| Formula | Space group | System | Functional | Remark | Result |
|---|---|---|---|---|---|
| orthorhombic CaZrO3 | Pnma | (014) surface | r²SCAN+U | - | γ_surf 1.44 J/m^2 |
| monoclinic Y6AgS4 | C2/m | - | r²SCAN | - | calculated band-gap energy 0.00 eV |
| orthorhombic Sc3CP | Cmcm | - | r²SCAN | - | bulk modulus K 114 GPa |
| NbVO4 | P21/c | - | r²SCAN+U | - | shear modulus 102 GPa; elastic modulus 264 GPa |
| trigonal WAlSi | P3_212 | - | DFT-LDA | - | E_form -0.31 eV/atom |
| orthorhombic YZr2N2 | Immm | - | r²SCAN | - | shear modulus 104 GPa; elastic modulus 254 GPa |
| tetragonal Li2Mg2Ag5 | I4/mmm | - | r²SCAN | - | E_form -0.16 eV/atom |
| orthorhombic Pd2In | Pnma | V_Pd^{×} center, palladium-rich environment | r²SCAN | - | ΔEf 1.01 eV |
| Ca2GaSnN | P21/m | (013) surface | r²SCAN | perhaps lowered by a distortion | γ_surf 0.63 J/m^2 |
| cubic Zr4Cu2N | Fd-3m | - | r²SCAN | - | ρ 7.24 g cm⁻³; energy relative to the most stable decomposition products -1 meV per atom; cohesive energy 5.76 eV/atom; density of states at the Fermi level 0.68 per eV per atom |
| rhombohedral RbPd2Te3 | R-3m | - | r²SCAN | - | calculated band-gap energy 0.40 eV |
| trigonal CaCd4Te5 | P3m1 | (11-20)-oriented surface | r²SCAN+rVV10 | - | ionization potential 5.47 eV |